First-principles data

tetragonal Cs2AgBiI4Br2 (I4/mmm, No. 139)
functional: PET-MAD-S 1.6 (machine-learned potential)
cell volume per atom: 41.7 Å3/atom

orthorhombic Ba3SiI2(010) (Fddd, No. 70), 10.4 Å thick film
functional: HSE06
theoretical minimum direct energy gap: 0.835 eV

triclinic BaAu2SiS3Se (P1, No. 1)
functional: PBEsol
K0: 35 GPa

Li2CaY3S6 (C2/m)
functional: r2SCAN
E_f: -2.23 eV per atom

trigonal YNiSn (P31m, No. 157), point defect Al_Sn, 1/9 substitution
functional: r2SCAN
energy of substitution: 0.30 eV

orthorhombic NbPd2(010) (Immm, No. 71), 5.9 Å thick film
functional: PBEsol
surface energy per unit area: 2.69 J m⁻²

CaIrFeGe2 (I-4m2), (100) surface, 6.1 Å film
functional: SOGGA
N(E) within ~0.2 eV of EF: 0.688 states/eV per atom
spin polarization near EF: -31.39 %
maximum spin magnetic moment on a single atom: 2.288 Bohr magnetons

tetragonal RhCu(101) (I4_1/amd, No. 141), 9.9 Å thick film
functional: r2SCAN
N(E) within ~0.2 eV of EF: 1.306 states/eV per atom

orthorhombic SrAl (Cmcm, No. 63), neutral point defect O_i, in the aluminum-rich limit, using a cell of 32 atoms
functional: PBEsol
energy of formation: -4.89 eV

rhombohedral Bi2S2Se (R-3m, No. 166), atomically thin sheet, 1 ML
functional: rVV10
EA: 5.54 eV

cubic HfCo5 (F-43m, No. 216), neutral point defect Vac_Hf, in the cobalt-rich limit, using a cell of 24 atoms
functional: PBEsol
energy of formation: 4.02 eV

CaAs2 (P21/m), (010) surface, 5.7 Å film
functional: PBEsol
surface energy per unit area: 0.86 J m⁻²

WPt2Ni, slab cut parallel to the (100) plane, ~10 Å slab cut parallel to {110} of the tetragonal parent structure, with Mn occupying the outermost Ni sites
functional: HSE06
total magnetic moment per atom: 0.35 μB per atom

triclinic KAgCdSe2 (P-1, No. 2), point defect Li_Ag (site 2 of 2), 1/6 substitution
functional: MACE-MPA-0 (machine-learned potential)
energy of substitution: -1.33 eV

L12 VCo3, point defect Zr_V, 1/8 substitution
functional: HSE06
energy of substitution: -0.02 eV

tetragonal Ba2Ag4SbAs3 (P-4m2, No. 115), neutral point defect Vac_As (4-fold site), 30-atom simulation cell
functional: PBEsol
remark: doubtful: the average over energy may be far from the value at the Fermi level itself, and can even change the other way
N(E) within ~0.4 eV of EF: 0.292 states/eV per atom